Compound & Case & Method & Remark & Overall reaction energy per atom removed [eV] \\
\hline
HfF4(100) + 1 HfF4 unit & reaction Hf* + 4 F* + 4 HCOOH(g) → Hf(HCOO)4(g) + 4 HF(g) at the added Hf atom (originally bonded to 6 F), 1.52 nm² surface cell & ωB97M-V//r2SCAN+rVV10 & r2SCAN+rVV10 missed its lab check on which materials etch & 2.65 \\
fluorinated monoclinic ZrO2(-111), with 18.0 F per nm² & reaction Zr* + 4 F* + 3 CH3COOH(g) → Zr vacancy + ZrF(CH3COO)3(g) + 3 HF(g) at a top Zr atom (originally bonded to 6 F; already out on the surface, 6.4 Å from its lattice site), in a rebuilt form of the surface, 1.33 nm² cell & ωB97M-V//r2SCAN+rVV10 & r2SCAN+rVV10 missed its lab check on which materials etch; the surface has many rebuilt forms, and lower ones may exist; the surface is metastable, as it has a lower form & 2.71 \\
glassy ZrF4 & reaction Zr* + 4 F* + 3 Si(CH3)3(OCH3)(g) → Zr vacancy + ZrF(OCH3)3(g) + 3 SiF(CH3)3(g) at a top Zr atom (originally bonded to 6 F), 1.39 nm² surface cell & ωB97M-V//r2SCAN+rVV10 & r2SCAN+rVV10 missed its lab check on which materials etch; one site of one small amorphous model & 2.71 \\